DFT results

In2AlTe4 (I-42m), neutral Al interstitial, 28-atom cell | PBEsol | average DOS within approximately ±0.4 eV of the Fermi level: 0.250 states/eV per atom